{"formula": "bare W(110) surface", "case": "reaction [C4H3N]H* + Hf(NMe2)4 → [C4H3N]Hf(NMe2)3* + HNMe2 (Hf(NMe2)4 = tetrakis(dimethylamido)hafnium) at a full inhibitor layer of pyrrole (bound by pyrrole → C4H4N* + ½ H2; 4.7 per nm²), less one molecule per cell,, surface cell area 1.48 nm², p = 10 Pa", "xc": "transition-state theory on rev-vdW-DF2//r2SCAN+rVV10", "remark": "not checked against measurements; with estimated vibrations", "Arrhenius parameter E_a for the rate constant from the adsorbed state at 250 °C [eV]": 0.11, "base-10 logarithm of the unimolecular rate constant from the adsorbed state in s⁻¹ at 250 °C": 7.5, "log10(k_rev/s⁻¹) at 250 °C": 10.2, "log10 of the reaction probability per impingement at T = 250 °C": -3.4}
{"formula": "amorphous Ga-Zn mixed oxide with a molar Ga-to-Zn ratio of 5:1", "case": "Ga atom (bonded to 5 O at 1.88 to 1.95 Å), defect-free quenched configuration #2", "xc": "HSE06 on r2SCAN geometries", "remark": "such values missed their lab check; a learned potential made the glass", "⁷¹Ga quadrupole coupling constant (C_Q) [MHz]": 18.2}
{"formula": "gaseous Ba(OH)2", "case": "name: dihydroxobarium", "xc": "binary-encounter-Bethe (BEB) theory on Hartree-Fock orbitals with an ωB97M-V threshold", "remark": "not checked against measurements; too low, as an outer core shell is left out", "electron-impact TICS at 10 eV [Å²]": 0.160, "electron-impact TICS at 12 eV [Å²]": 0.889, "electron-impact TICS at 15 eV [Å²]": 2.05, "electron-impact TICS at 20 eV [Å²]": 3.88, "electron-impact TICS at 30 eV [Å²]": 6.07, "electron-impact TICS at 50 eV [Å²]": 7.82}
{"formula": "gas-phase dissociative electron attachment e⁻ + HfCp(OH) → Hf(OH)⁻ + Cp", "xc": "r2SCAN-D4//ωB97X-D3(BJ)", "remark": "not checked against measurements", "thermochemical onset at 0 K [eV]": 4.15}
{"formula": "amorphous InGaZnO4", "case": "O atom (bonded to 2 Ga and 1 Zn at 1.85 to 1.95 Å) (the lower in coupling of 2 such), defect-free, quenched sample 8", "xc": "DFT-r2SCAN", "remark": "such values missed their lab check; a learned potential made the glass", "electric quadrupole coupling constant C_Q of the O-17 nucleus [MHz]": 3.82, "EFG tensor asymmetry": 0.83}
{"formula": "aluminum- and scandium-doped Pca2_1 ZrO2 with the two dopants on 3.12% and 3.12% of the cation sites respectively and 1.56% of the O sites vacant for charge compensation", "case": "mechanically free, single Zr30AlScO63 SQS, monodomain, long axis as 1, polarization as 3, sign of P taken from the fluorite reference", "xc": "r2SCAN+rVV10", "clamped-ion piezoelectric coefficient e33 [C/m²]": 0.61, "internal-strain term of e33 [C/m²]": -2.27, "frozen-ion elastic constant C33 [GPa]": 427}
{"formula": "gaseous dichlorodimethylsilane (SiMe2Cl2)", "case": "Si atom (bonded to 2 C and 2 Cl), free molecule", "xc": "r2SCAN ΔSCF on r2SCAN+rVV10 geometries", "Si 2p3/2 binding energy (referenced to the vacuum level, calibrated to one measured line) [eV]": 108.06, "Si 2p3/2 BE shift from Si with 4 bonded H neighbors in SiH4 vapor [eV]": 0.96, "Si 2p3/2 XPS shift due to initial-state effects, relative to Si with 4 bonded H neighbors in SiH4 vapor [eV]": 1.55, "Si 2p3/2 BE shift due to final-state effects, referenced to Si with 4 bonded H neighbors in SiH4 vapor [eV]": -0.59}
{"formula": "MoSi2(10-11) surface reaction SiBrN(CH3)2* → SiN(CH3)2* + Br* (hexagonal crystal structure, Si-terminated slab)", "xc": "harmonic transition-state theory on RPBE//rev-vdW-DF2", "remark": "the surface itself rearranges", "lg(k_rev/s⁻¹) at 300 °C, site-normalised, unit coverages": 4.1}
{"formula": "HfO2", "sg": "P2_1/c", "case": "baddeleyite, a < b < c, β = 100°, uniaxial strain perpendicular to (100), transverse lattice vectors fixed", "xc": "HSE06 on r2SCAN geometries", "remark": "past the first instability in r2SCAN; on a coarse k-mesh that may miss the band edges", "E_g at the highest stress reached with r2SCAN [eV]": 4.98}
{"formula": "C + Zn system (two neutral atoms in free space)", "case": "lowest electronic state found, relative to the separated-atom limit", "xc": "scalar-relativistic Hartree-Fock", "remark": "not checked against measurements", "two-body interaction energy at 0.4 Å separation [eV]": 736.8, "two-body interaction energy at 0.45 Å separation [eV]": 530.5, "two-body interaction energy at 0.5 Å separation [eV]": 378.0, "two-body interaction energy at 0.6 Å separation [eV]": 201.2, "two-body interaction energy at 0.7 Å separation [eV]": 115.3, "two-body interaction energy at 0.8 Å separation [eV]": 70.34}
{"formula": "polar orthorhombic (Pca21) Hf0.5Zr0.5O2 with Ca on 3.12% of the cation sites and compensating vacancies on 1.56% of the O sites", "case": "(001) film at -2% biaxial strain, one quasi-random Zr16Hf15CaO63 cell, uniform polarization reversal through the tetragonal structure", "xc": "DFT (LDA)", "remark": "not checked against measurements", "activation barrier for ferroelectric switching [meV per formula unit]": 42.1, "relative energy of the reversed state (initial state = 0, dopants not redistributed) [meV per formula unit]": 20.0, "half of the polarisation reversal 2P_s along the c-axis [μC/cm2]": 55.6}
{"formula": "gas-phase metathesis of Rh(CH2CHCH2)3 with SiH3N(CH3)2 yielding Rh(CH2CHCH2)2(N(CH3)2) and SiH3CH2CHCH2", "xc": "ωB97M-V//ωB97X-D3(BJ)", "quantum tunnelling correction factor at 100 °C from the Eckart model for the highest transition state": 1, "quantum tunnelling correction factor at 200 °C from the Eckart model for the highest transition state": 1, "quantum tunnelling correction factor at 300 °C from the Eckart model for the highest transition state": 1, "quantum tunnelling correction factor at 400 °C from the Eckart model for the highest transition state": 1}
{"formula": "amorphous Ga-Zn mixed oxide with a molar Ga-to-Zn ratio of 1:5", "case": "Zn atom (bonded to 4 O; 3.95 Å from the defect) at interstitial H (charge -1; as a hydroxyl; nearest metals Ga at 2.4 Å, Zn at 2.5 Å, Zn at 2.5 Å, Zn at 2.6 Å and Zn at 3.0 Å)", "xc": "LAK on r2SCAN geometries", "remark": "such values missed their lab check; a learned potential made the glass; it may ionize in a larger cell; metals trap two of the electrons, and in HSE06 such forms are almost never as stable as charge +1; includes a lasting rearrangement of the glass", "nuclear quadrupole coupling constant C_Q of ⁶⁷Zn [MHz]": -9.5}
{"formula": "Co(0001) with adsorbed cyclo-CH(CH2CH3)CH2CH2CH2CH2", "xc": "rev-vdW-DF2", "remark": "this method missed its lab check", "energy of adsorption (negative = exothermic) [eV]": -0.71, "formation energy relative to CH4(g) and H2(g) [eV]": 3.92}
{"formula": "amorphous oxide with a metal composition of In:Ga:Zn = 1:1:4", "case": "Zn atom (bonded to 4 O at 1.91 to 2.00 Å), defect-free quenched configuration #4", "xc": "LAK on r2SCAN geometries", "remark": "such values missed their lab check; a learned potential made the glass", "nuclear quadrupole coupling constant C_Q of ⁶⁷Zn [MHz]": 23.0}
{"formula": "C2H4* decomposition to CH2CH* + H* over Mo/N-terminated β-Mo2N(001)", "xc": "RPBE//rev-vdW-DF2", "remark": "not checked against measurements", "reaction energy E_rxn, non-interacting separate adsorbates [eV]": 0.08}